AlH₃(N(CH₃)₃)* decomposition to AlH₃* and N(CH₃)₃* over Ir(111) was studied in harmonic transition-state theory on optB88-vdW//rev-vdW-DF2 (remark: the same calculation in rev-vdW-DF2 missed its lab check on barriers; it probably has a faster way to split; only an estimate, as no saddle converged), where its base-10 logarithm of the forward reaction rate constant in s⁻¹ at 200 °C equals -3.6, its base-10 logarithm of the forward reaction rate constant in s⁻¹ at 300 °C equals -0.5, its base-10 logarithm of the forward reaction rate constant in s⁻¹ at 400 °C equals 1.7 and its base-10 logarithm of the reactive sticking coefficient at 300 °C equals 0.0.

Nb(Hf) substitutional point defect at the 180° domain wall with (010) wall plane in FE orthorhombic Pca2_1 HfO₂ (Pbca-like wall, tetragonal mode reversed, polar layers in registry, charge state +1, defect at (0, 0, 0) in the nonpolar parent cell, one defect per 53 Å² of wall, wall motion with O passing through the cation plane) was studied in LDA on r2SCAN+rVV10 geometries (remark: not checked against measurements; uncorrected for its images' field, which can attract the wall), where its Eb (wall step through the defect, easier direction) equals 0.867 eV, its energy barrier for the domain wall to step through the defect in the harder direction equals 0.883 eV, its highest overall energy barrier for domain-wall motion past the defect in the easier direction equals 0.953 eV and its overall activation energy for the domain wall to cross the defect, harder direction equals 0.954 eV.

Within r2SCAN, a Zn atom (bonded to 4 O; 2.45 Å from the defect) at interstitial H (charge +1; as a hydroxyl; nearest metals Zn at 2.4 Å, Zn at 2.4 Å, Zn at 2.4 Å, Zn at 2.5 Å and Zn at 2.5 Å) in a-In-Zn-O (cation ratio In:Zn = 1:5) (remark: such values missed their lab check; a learned potential made the glass) is found to have a C_Q(⁶⁷Zn) of 7.7 MHz and an asymmetry ηQ of the quadrupole coupling tensor of 0.55.

Within DD-PBE0, low-density amorphous InGaZnO₄ (5.53 g/cm³) with one O atom replaced by Cl (O site, original bond lengths 1.87 Å (Ga) and 2.11, 2.24, 2.42 Å (In), Fermi energy at the CBM, relative to ½Cl₂ and ½O₂) (remark: a learned potential made the glass; not checked against measurements; one site in one model; includes a lasting rearrangement of the glass) is found to have an energy required to form the defect in charge state +1 of 3.00 eV.

Within r2SCAN+rVV10, the reaction SiCl4 → SiCl3* + Cl* (opening one of the surface's Si-Si bonds) on Si(100)-(2×1), with one H on each dimer atom (1.18 nm² cell) (remark: not checked against measurements; other bonds change too) is found to have a reaction energy from the separated reactants to the adsorbed products of -0.14 eV.

the Hf(C₂O₄)(OH)₄²⁻ ion in water solution (octahedral, singlet, ligand bound by 2 carboxyl O; ligand, in any protonation state: oxalate) was studied in ωB97M-V/SMD//B3LYP-D4 with 12 explicit outer waters, where its total charge on the outer waters from IAO population analysis equals -0.56 e.

gaseous WO(OH)2 (name: dihydroxooxotungsten) was studied in ωB97M-V//ωB97X-D3(BJ), where its 2S+1 (ground state) equals 1.

ZnO (P63mc) with Al on 2.08% of the Zn sites (8.8×10²⁰ cm⁻³) (periodic array of neutral dopants, at the undoped r2SCAN lattice) was studied in r2SCAN (remark: not checked against measurements), where its spin-orbit correction to the Fermi energy measured from the conduction band minimum of the undoped host with rigid bands at the same electron density equals 0.000 eV.